Simulation summary

Compound & Space group & System & Method & Remark & Result & measured \\
\hline
Al$_7$AsSb$_6$ & R3m & - & PET-MAD-S 1.6 (machine-learned potential) & - & E$_f$ -0.29 eV per atom & - \\
Cu$_2$GeLaSi & I4mm & - & DFT (r2SCAN) & - & lowest Γ-point phonon frequency excluding acoustic modes (imaginary reported as negative) 75.23 1/cm & - \\
CuInGeTe3Se & P1 & - & DFT (r2SCAN) & - & lowest Γ-point phonon frequency excluding acoustic modes (imaginary reported as negative) 57.15 1/cm & - \\
Sc2AlGaN4 & C2/m & - & DFT (r2SCAN) & without LO-TO splitting & highest optical phonon frequency at Γ 681 1/cm & - \\
AgGaSe$_2$ & P$\bar{4}$m2 & in the AgAlSe$_2$ lattice & hybrid DFT (HSE06) & - & theoretical lowest direct bandgap 0.970 eV & unstrained AgGaSe2 (chalcopyrite, I-42d): band gap 1.83 eV (300 K) \\
AlIn$_3$N$_4$ & R$\bar{3}$m & - & DFT-PBEsol & - & mean atomic volume 11.4 Å3/atom & - \\
HfTiTa4 & F-43m & - & r2SCAN+rVV10+SOC & - & E$_f$ 0.21 eV per atom & - \\
wurtzite CdO & - & (10$\bar{1}$0) in-plane biaxial strain of +4.5% & r2SCAN+D4 & doubtful: the gap is so narrow that the bands may be crossed or inverted & theoretical lowest direct bandgap 0.116 eV & unstrained CdO (rocksalt, Fm-3m): smallest direct gap 2.3 eV (optical band gap) \\